{"compound": "V₄CAs₃(101̄3) slab", "space_group": "P6₃/mmc, #194", "method": "r2SCAN", "surface energy σ [J/m^2]": 1.70}
{"compound": "Re3B", "space_group": "R-3c", "system": "(01-12) surface", "method": "r2SCAN", "surface energy σ [J/m^2]": 2.36}
{"compound": "ZrSn2O6", "space_group": "Pbcn", "system": "(310) surface", "method": "r2SCAN", "surface energy σ [J/m^2]": 1.43}
{"compound": "Ni₂B(112) slab", "space_group": "I4/mcm, #140", "system": "treated as non-magnetic", "method": "r2SCAN", "surface energy σ [J/m^2]": 2.51}
{"compound": "Hf₅ON₄(110) slab", "space_group": "I4/m, #87", "method": "r2SCAN", "surface energy σ [J/m^2]": 1.98}
{"compound": "ThSi₂(213̄0) slab", "space_group": "P6/mmm, #191", "method": "r2SCAN", "surface energy σ [J/m^2]": 0.98}
{"compound": "CaFeH3", "space_group": "Pm-3m", "system": "(221) surface", "method": "r2SCAN", "surface energy σ [J/m^2]": 1.07}
{"compound": "ReOs3", "space_group": "P63/mmc", "system": "(30-31) surface", "method": "r2SCAN", "surface energy σ [J/m^2]": 3.83}